Simulation summary

crystal	symmetry	system	method	remark	result
ZrTiSe2Te2	-	P_Te (site 4 of 4) in a sheet, 1 in 12	HISS	-	E_vac − E_F 5.62 eV
Fe4Co4PtNi	Amm2	-	PET-OMat-S (machine-learned potential)	-	lowest optical-branch frequency at the BZ center (negative for an imaginary mode) 90.28 cm^-1
Ta3Mo	P21/m	(010) surface, 6.9 Å film	r2SCAN+D3(BJ)+SOC	-	theoretical band gap 0.00 eV
MoRhCo2	P3m1	-	SOGGA	-	average DOS within approximately ±0.2 eV of the Fermi level 1.082 states/eV per atom; ⟨v_F⟩ 3.060 10⁵ m/s; spin polarization P close to the Fermi level -28.30 %; highest spin moment of any atom 1.744 Bohr magnetons
AuInSn2	R3m	(11-20) surface plane, 8.7 Å film	DFT (r2SCAN)	-	E_vac − E_F 4.16 eV
Mn2Cl2BrI	Cm	Mn_i^×, 24-atom cell	hybrid DFT (HSE06)	-	theoretical largest E_g near the Fermi energy 1.713 eV; theoretical E_gap (HOMO-LUMO) 0.000 eV; total spin magnetic moment of the cell 5 Bohr magnetons; highest spin moment of any atom 4.572 Bohr magnetons
PdTl2F6	Fm-3m	(110) surface plane, 9.0 Å film	hybrid DFT (HSE06)	-	conduction band minimum below the vacuum level 4.72 eV
Zr4InSiC2	P-6m2	Vac_Zr^× (site 2 of 2), 32-atom cell, from the pure elements	hybrid DFT (HSE06)	doubtful: it includes the strain energy of another functional's geometry	formation energy E_f 5.48 eV
CaBi2O4	C2/m	Zr_Bi, 1 in 8	r2SCAN+rVV10	-	ΔE_sub -4.58 eV
NbVNi6	P-6m2	-	hybrid DFT (HSE06)	-	mean atomic volume 11.4 Å³/atom
Al2Si2P3Br3	P31m	2D sheet, 3 layers	DFT-LDA	doubtful	conduction band minimum below the vacuum level 4.27 eV
YWC2	Pnma	-	DFT (r2SCAN)	-	unit-cell parameter a 5.719 Å; unit-cell edge length b 3.380 Å; length of lattice vector c 10.78 Å
Ir2Cu3	R-3m	-	MACE-MPA-0 (machine-learned potential)	-	stiffness matrix element C44 67.32 GPa; Hill-averaged Poisson ratio 0.313; isotropic aggregate V_P 4.734 km s⁻¹; v_t (polycrystal) 2.471 km s⁻¹; elastic-constant Debye temperature T_D 347.6 K
Cu2Ru3O8	C2/m	-	MACE-MPA-0 (machine-learned potential)	doubtful: it relaxed to a cell whose proportions differ from the given one's by over 8%	formation energy per atom -0.93 eV/atom
Ir2Rh7	P-31m	(11-20) surface plane, 9.3 Å film	DFT (r2SCAN)	-	surface energy per unit area 2.64 J m⁻²
YPd2Sb	-	(11-20) film, about 11 Å thick (on the ordered crystal's own axes), with Ag for the outermost Pd	DFT (r2SCAN)	-	E_vac − E_F 4.32 eV
half-Heusler TiPtGe	F-43m	Au substituting for Ti, 1 in 8	DFT-LDA	doubtful: it includes the strain energy of another functional's geometry	ΔE_sub 4.15 eV
Ti3WIr2	-	(110) film, about 9 Å thick ({110} on the underlying cubic axes), with Co for the outermost Ir	HSE03	-	average DOS within approximately ±0.2 eV of the Fermi level 0.770 states/eV per atom
Fe6B2Si	Immm	-	hybrid DFT (HSE06)	-	average DOS within approximately ±0.4 eV of the Fermi level 0.300 states/eV per atom; spin polarization P close to the Fermi level -30.73 %; highest spin moment of any atom 2.932 Bohr magnetons
Sr2Pb2S2TeSe	Pm	-	RPA@r2SCAN	-	energy relative to the composition-weighted average of SrPbSSe and SrPbSTe in their R3m forms 17.76 meV/atom
Mg3InAlN4	Cc	Vac_N^× (next to 1 Al, 1 In and 4 Mg), 36-atom cell, from the pure elements	BEEF-vdW	doubtful: it includes the strain energy of another functional's geometry	formation energy E_f 2.15 eV
RhAuCu2	P4/mmm	neutral Au vacancy, 32-atom cell	DFT (PBEsol)	-	average DOS within approximately ±0.4 eV of the Fermi level 0.979 states/eV per atom
LaAgInGa	F-43m	-	DFT (r2SCAN)	-	formation energy per atom -0.43 eV/atom
SrEuAg2Cu2Ge4	C222	-	DFT (PBEsol)	-	mass density 7.620 g/cm3; average nearest-neighbor distance 2.654 Å; unit-cell parameter a 6.047 Å; unit-cell edge length b 10.46 Å; length of lattice vector c 6.019 Å; average distance between Sr and its 16 nearest neighbours 3.320 Å
YAuSi	Pnma	-	DFT (PBEsol)	-	unit-cell parameter a 7.035 Å; unit-cell edge length b 4.225 Å; length of lattice vector c 7.720 Å; mass density 9.088 g/cm3; average nearest-neighbor distance 2.689 Å; shortest interatomic distance 2.545 Å
MgZn7S4Se4	P3m1	Vac_S^× (site 1 of 4), 48-atom cell, from the pure elements	DFT (r2SCAN)	-	formation energy E_f 4.24 eV
CdZn5S4Se2	Pm	neutral Se-on-S antisite (site 3 of 4), 24-atom cell	DD-RSH-CAM	-	theoretical largest E_g near the Fermi energy 3.203 eV; theoretical E_gap (HOMO-LUMO) 3.203 eV
Cs4Pd2TeSe3	Pm	-	DFT (PBEsol)	-	electron effective mass m* 0.70 mₑ
Ba3BiO	R-3m	Si_Bi, 1 in 7	r2SCAN+D4	-	average DOS within approximately ±0.4 eV of the Fermi level 0.473 states/eV per atom
CsTaSBr4	C2	(100) surface, 5.6 Å film	PET-MAD-S 1.6 (machine-learned potential)	-	surface energy per unit area 0.05 J m⁻²
MgBeSnPbAs4	I-4	-	TASK	-	theoretical band gap 0.87 eV
VFe8Pd3	Pmmm	-	DFT (r2SCAN)	doubtful	total magnetic moment per atom 1.75 μB per atom